crystal, space group, system, method, "E_f(q = +3, EF = E_VBM) [eV]", "E_f(q = +2, EF = E_VBM) [eV]", "E_f(q = +1, EF = E_VBM) [eV]", "E_f(q = -1, EF = E_VBM) [eV]"
monoclinic Zr2HfCa3N6, "C2/m, monoclinic", "aluminum substituting for hafnium (AlHf), Δμ at the growth limit of lowest defect ΔHf", r2SCAN with HSE06 band edges, 2.15, 2.60, 3.57, 3.13